Simulation summary

| formula | space group | case | theory | remark | result |
|---|---|---|---|---|---|
| Hf2OZr2 | P4/mmm | neutral Hf vacancy (12-fold site), supercell size: 40 atoms | r²SCAN | - | average nearest-neighbor outward relaxation at the defect site 0.042 Å; displacement d_max of the most displaced host atom 0.109 Å |
| Co2RbSe2 | I4/mmm | - | r²SCAN | - | net magnetic moment μ 0.81 Bohr magnetons per atom |
| Zr3Ru4Ga | R-3m | neutral Zr vacancy (14-fold site), 32-atom cell, from the pure elements | HSE | doubtful: it includes the strain energy of another functional's geometry | formation energy E_f 5.90 eV |
| half-Heusler AsIrTi | - | - | SevenNet-l3i5+D3(BJ) (machine-learned potential) | - | longitudinal sound speed in the polycrystalline material 4.583 km s⁻¹; v_t (polycrystal) 1.848 km s⁻¹; Debye temperature from elastic constants 241.6 K |
| ordered HfSe1.5Te0.5 | Pm | neutral Se on the Te site, supercell size: 24 atoms | rVV10 | - | electronic DOS in a window of about ±0.4 eV centered on the Fermi energy 0.116 states/eV per atom |
| Y3CuO6 | P-1 | Sc substituting for Y (6-fold site), 1 in 9 | HSE | - | calculated maximum gap around the Fermi energy 2.836 eV; calculated HOMO-LUMO gap 2.306 eV |
| HfNbSi6Ti | Imm2 | - | PET-OMat-S (machine-learned potential) | without LO-TO splitting | top zone-centre optical mode 329 cm^-1 |
| MnFe2Al3 | - | (101) film, about 8 Å thick ({310} on the underlying cubic axes) | GGA-PBEsol | - | lattice parameter along the a axis 2.847 Å; b-axis lattice constant 9.218 Å; avg. NN distance r_NN 2.438 Å; out-of-plane distance between the outermost atoms 7.190 Å |